Computed values

* α-Al2O3(0001)-supported Sn_6 cluster (bare support), lowest form found, unreacted with the surface: HSE06+D3(BJ)//r2SCAN+rVV10 (remark: the same calculation in r2SCAN+rVV10 missed its lab check) average adatom–adatom binding energy per atom of the cluster, isolated-adatom reference (positive = attractive) 1.24 eV, energy released per atom on forming the adsorbed cluster from free gas-phase atoms (positive if exothermic) 3.17 eV, dissociation energy into adsorbed 4-atom and 2-atom clusters 1.78 eV
* a 5-atom Nb cluster on monolayer h-BN, lowest form found, unreacted with the surface: PBEsol (remark: the same calculation in r2SCAN+rVV10 missed its lab check) average adatom–adatom binding energy per atom of the cluster, isolated-adatom reference (positive = attractive) 3.72 eV, detachment energy of one atom to an isolated adatom 4.75 eV, formation energy per metal atom (reference: bulk metal) 2.86 eV, dissociation energy into adsorbed 3-atom and 2-atom clusters 3.94 eV
* Rh_2/SiO2(101) (α-cristobalite, 2.4 OSiMe3 nm⁻², 2.4 OH nm⁻²), lowest form found, unreacted with the surface: r2SCAN+rVV10 (remark: this method missed its lab check; an atom lies within the surface; may include a change of the surface itself; rests on an intact structure that is metastable against reacting with the surface; the flat form isn't level) average adatom–adatom binding energy per atom of the cluster, isolated-adatom reference (positive = attractive) 0.44 eV, detachment energy of one atom to an isolated adatom 0.87 eV
* clean TiN(100) surface with an adsorbed Ta_4 cluster, lowest form found, unreacted with the surface: r2SCAN+rVV10 (remark: this method missed its lab check; the program warned about an electronic state) average adatom–adatom binding energy per atom of the cluster, isolated-adatom reference (positive = attractive) 2.19 eV, detachment energy of one atom to an isolated adatom 4.00 eV, formation energy per metal atom (reference: bulk metal) 1.93 eV, energy released per atom on forming the adsorbed cluster from free gas-phase atoms (positive if exothermic) 6.37 eV, dissociation energy into adsorbed 2-atom and 2-atom clusters 3.79 eV
* 6-atom nickel cluster on an unsupported MoS2 monolayer with one out of 16 upper-layer S atoms missing, lowest form found, unreacted with the surface: r2SCAN+rVV10 (remark: this method missed its lab check; each separated part has a vacancy of its own) average adatom–adatom binding energy per atom of the cluster, isolated-adatom reference (positive = attractive) -0.53 eV, dissociation energy into adsorbed 4-atom and 2-atom clusters -0.16 eV, dissociation energy into adsorbed 3-atom and 3-atom clusters -0.98 eV
* 2-atom Cu cluster on the Ag(111) surface, lowest form found, unreacted with the surface: PBEsol (remark: the same calculation in r2SCAN+rVV10 missed its lab check) average adatom–adatom binding energy per atom of the cluster, isolated-adatom reference (positive = attractive) 0.14 eV, detachment energy of one atom to an isolated adatom 0.27 eV, formation energy per metal atom (reference: bulk metal) 1.18 eV, energy released per atom on forming the adsorbed cluster from free gas-phase atoms (positive if exothermic) 2.89 eV
* a 6-atom Cu cluster on bare WC(0001), ending in W, lowest form found, unreacted with the surface: RPBE (remark: the same calculation in r2SCAN+rVV10 missed its lab check; a larger cell may hold a lower, longer shape) average adatom–adatom binding energy per atom of the cluster, isolated-adatom reference (positive = attractive) 0.17 eV, detachment energy of one atom to an isolated adatom 0.19 eV, formation energy per metal atom (reference: bulk metal) -0.04 eV, energy released per atom on forming the adsorbed cluster from free gas-phase atoms (positive if exothermic) 3.08 eV, dissociation energy into adsorbed 4-atom and 2-atom clusters 0.49 eV, dissociation energy into adsorbed 3-atom and 3-atom clusters 0.37 eV
* a 5-atom W cluster on Cu(111), lowest form found, unreacted with the surface: RPBE (remark: the same calculation in r2SCAN+rVV10 missed its lab check) average adatom–adatom binding energy per atom of the cluster, isolated-adatom reference (positive = attractive) 2.64 eV, formation energy per metal atom (reference: bulk metal) 2.40 eV, energy released per atom on forming the adsorbed cluster from free gas-phase atoms (positive if exothermic) 5.25 eV, dissociation energy into adsorbed 3-atom and 2-atom clusters 3.08 eV
* Mo_5 cluster on the bare (0001) surface of θ-TaN with Ta as the outermost layer, lowest form found, unreacted with the surface: RPBE (remark: the same calculation in r2SCAN+rVV10 missed its lab check) average adatom–adatom binding energy per atom of the cluster, isolated-adatom reference (positive = attractive) 0.35 eV, detachment energy of one atom to an isolated adatom 0.14 eV, formation energy per metal atom (reference: bulk metal) 0.54 eV, energy released per atom on forming the adsorbed cluster from free gas-phase atoms (positive if exothermic) 5.11 eV, dissociation energy into adsorbed 3-atom and 2-atom clusters 0.11 eV
* a 2-atom In cluster on Ru(0001), with a full layer of H in fcc hollows, lowest form found, unreacted with the surface: r2SCAN+rVV10 (remark: this method missed its lab check) average adatom–adatom binding energy per atom of the cluster, isolated-adatom reference (positive = attractive) 0.02 eV, detachment energy of one atom to an isolated adatom 0.04 eV, energy released per atom on forming the adsorbed cluster from free gas-phase atoms (positive if exothermic) 2.58 eV
* 2-atom Mo cluster on the Ta(110) surface, lowest form found, unreacted with the surface: PBEsol (remark: the same calculation in r2SCAN+rVV10 missed its lab check) average adatom–adatom binding energy per atom of the cluster, isolated-adatom reference (positive = attractive) 0.28 eV, detachment energy of one atom to an isolated adatom 0.56 eV, formation energy per metal atom (reference: bulk metal) 1.01 eV, energy released per atom on forming the adsorbed cluster from free gas-phase atoms (positive if exothermic) 6.11 eV
* clean GaN(10-10) surface with an adsorbed Cu_3 cluster, lowest form found, unreacted with the surface: r2SCAN+rVV10 (remark: this method missed its lab check) average adatom–adatom binding energy per atom of the cluster, isolated-adatom reference (positive = attractive) 0.56 eV, detachment energy of one atom to an isolated adatom 0.99 eV, formation energy per metal atom (reference: bulk metal) 1.04 eV, energy released per atom on forming the adsorbed cluster from free gas-phase atoms (positive if exothermic) 3.10 eV
* clean AlN(10-10) surface with an adsorbed Bi_3 cluster, lowest form found, unreacted with the surface: rev-vdW-DF2 (remark: the same calculation in r2SCAN+rVV10 missed its lab check) average adatom–adatom binding energy per atom of the cluster, isolated-adatom reference (positive = attractive) 0.69 eV, detachment energy of one atom to an isolated adatom 0.63 eV, energy released per atom on forming the adsorbed cluster from free gas-phase atoms (positive if exothermic) 2.88 eV
* a 4-atom Ag cluster on Pt(111), lowest form found, unreacted with the surface: r2SCAN+rVV10 (remark: this method missed its lab check; the program warned about an electronic state) average adatom–adatom binding energy per atom of the cluster, isolated-adatom reference (positive = attractive) 0.11 eV, detachment energy of one atom to an isolated adatom 0.20 eV, formation energy per metal atom (reference: bulk metal) -0.01 eV, energy released per atom on forming the adsorbed cluster from free gas-phase atoms (positive if exothermic) 3.18 eV, dissociation energy into adsorbed 2-atom and 2-atom clusters 0.38 eV
* clean MgO(100) surface with an adsorbed Ni_5 cluster, lowest form found, unreacted with the surface: r2SCAN+rVV10 (remark: this method missed its lab check) average adatom–adatom binding energy per atom of the cluster, isolated-adatom reference (positive = attractive) 1.44 eV, detachment energy of one atom to an isolated adatom 2.26 eV, formation energy per metal atom (reference: bulk metal) 1.88 eV, energy released per atom on forming the adsorbed cluster from free gas-phase atoms (positive if exothermic) 2.97 eV, dissociation energy into adsorbed 3-atom and 2-atom clusters 2.41 eV
* m-HfO2(-111)-supported Ta_2 cluster (bare support), lowest form found, unreacted with the surface: PBEsol (remark: the same calculation in r2SCAN+rVV10 missed its lab check; rests on an intact structure that is metastable against reacting with the surface; a cluster reacted with the surface in this method; the heaped form may be barely stable, or a saddle) average adatom–adatom binding energy per atom of the cluster, isolated-adatom reference (positive = attractive) 1.35 eV, detachment energy of one atom to an isolated adatom 2.70 eV, formation energy per metal atom (reference: bulk metal) 3.60 eV, energy released per atom on forming the adsorbed cluster from free gas-phase atoms (positive if exothermic) 5.33 eV
* Ru_5 cluster supported on a MoSe2 monolayer, lowest form found, unreacted with the surface: rev-vdW-DF2 (remark: the same calculation in r2SCAN+rVV10 missed its lab check) average adatom–adatom binding energy per atom of the cluster, isolated-adatom reference (positive = attractive) 1.43 eV, detachment energy of one atom to an isolated adatom 1.73 eV, formation energy per metal atom (reference: bulk metal) 2.93 eV, energy released per atom on forming the adsorbed cluster from free gas-phase atoms (positive if exothermic) 4.23 eV
* 6-atom Ir cluster on the Co(0001) surface, lowest form found, unreacted with the surface: RPBE (remark: the same calculation in r2SCAN+rVV10 missed its lab check; a larger cell may hold a lower, longer shape) average adatom–adatom binding energy per atom of the cluster, isolated-adatom reference (positive = attractive) 0.69 eV, formation energy per metal atom (reference: bulk metal) 0.86 eV, energy released per atom on forming the adsorbed cluster from free gas-phase atoms (positive if exothermic) 5.67 eV, dissociation energy into adsorbed 3-atom and 3-atom clusters 2.07 eV
* 4-atom Bi cluster on the Mo(110) surface, lowest form found, unreacted with the surface: r2SCAN+rVV10 (remark: this method missed its lab check; a much lower form may have been missed) average adatom–adatom binding energy per atom of the cluster, isolated-adatom reference (positive = attractive) -0.14 eV, detachment energy of one atom to an isolated adatom -0.19 eV, energy released per atom on forming the adsorbed cluster from free gas-phase atoms (positive if exothermic) 4.26 eV, dissociation energy into adsorbed 2-atom and 2-atom clusters -0.27 eV
* clean RuAl(110) surface with an adsorbed Ru_6 cluster, lowest form found, unreacted with the surface: r2SCAN+rVV10 (remark: this method missed its lab check; a larger cell may hold a lower, longer shape; the program warned about an electronic state; the slab's magnetism may be an artefact) average adatom–adatom binding energy per atom of the cluster, isolated-adatom reference (positive = attractive) 0.48 eV, detachment energy of one atom to an isolated adatom 0.58 eV, formation energy per metal atom (reference: bulk metal) 1.10 eV, energy released per atom on forming the adsorbed cluster from free gas-phase atoms (positive if exothermic) 5.57 eV, dissociation energy into adsorbed 4-atom and 2-atom clusters 0.67 eV, dissociation energy into adsorbed 3-atom and 3-atom clusters 1.57 eV
* Ta_4 cluster on graphene, lowest form found, unreacted with the surface: rev-vdW-DF2 (remark: the same calculation in r2SCAN+rVV10 missed its lab check) average adatom–adatom binding energy per atom of the cluster, isolated-adatom reference (positive = attractive) 3.26 eV, detachment energy of one atom to an isolated adatom 4.47 eV, formation energy per metal atom (reference: bulk metal) 3.33 eV, energy released per atom on forming the adsorbed cluster from free gas-phase atoms (positive if exothermic) 4.92 eV, dissociation energy into adsorbed 2-atom and 2-atom clusters 6.01 eV
* Ir_3/H:Si(100)-(2×1), each dimer atom singly H-capped, lowest form found, including any reaction with the surface: PBEsol (remark: the same calculation in r2SCAN+rVV10 missed its lab check; may include a change of the surface itself; it reacts with the surface, and a lower structure may well be missing) average adatom–adatom binding energy per atom of the cluster, isolated-adatom reference (positive = attractive) 0.67 eV, formation energy per metal atom (reference: bulk metal) 0.99 eV, energy released per atom on forming the adsorbed cluster from free gas-phase atoms (positive if exothermic) 7.39 eV
* Sn_6 on β-Mo2N-structured tetragonal W2N(001), bare surface, lowest form found, unreacted with the surface: RPBE (remark: the same calculation in r2SCAN+rVV10 missed its lab check; the surface is metastable, as it has a lower form) average adatom–adatom binding energy per atom of the cluster, isolated-adatom reference (positive = attractive) -0.35 eV, detachment energy of one atom to an isolated adatom -0.92 eV, energy released per atom on forming the adsorbed cluster from free gas-phase atoms (positive if exothermic) 3.57 eV, dissociation energy into adsorbed 4-atom and 2-atom clusters -0.23 eV, dissociation energy into adsorbed 3-atom and 3-atom clusters -0.49 eV
* clean TaC(100) surface with an adsorbed Co_3 cluster, lowest form found, unreacted with the surface: RPBE (remark: the same calculation in r2SCAN+rVV10 missed its lab check; its magnetic state differs between methods) average adatom–adatom binding energy per atom of the cluster, isolated-adatom reference (positive = attractive) 0.69 eV, detachment energy of one atom to an isolated adatom 0.90 eV, formation energy per metal atom (reference: bulk metal) 1.01 eV, energy released per atom on forming the adsorbed cluster from free gas-phase atoms (positive if exothermic) 3.34 eV